Calculated properties

With r2SCAN, we obtain for oxygen vacancy with 2 incorporated hydrogen atoms near the interface of amorphous HfO₂ on amorphous InGaZnO₄ (in the amorphous InGaZnO₄, 0.8 Å away from interface 1) (remark: one site in one model; a nearby site is lower; a lower state of another sort isn't counted; includes a wider rearrangement of the stack; a lower structure may be missing; the passivant doesn't stay bonded at the defect; not checked against measurements) an interstitial-H binding energy (positive if bound) relative to 2 separate H_i 5.8 Å into amorphous InGaZnO₄, Fermi energy at the a-InGaZnO₄ VBM of -0.58 eV, a binding energy (positive if bound) relative to 2 separate atoms of interstitial H 5.8 Å into the amorphous InGaZnO₄, Fermi level at mid-gap of amorphous InGaZnO₄ of -0.58 eV and a binding energy, positive = bound, referenced to 2 separate H interstitial atoms 5.8 Å into the amorphous InGaZnO₄, at EF = EC(a-InGaZnO₄) of -0.58 eV.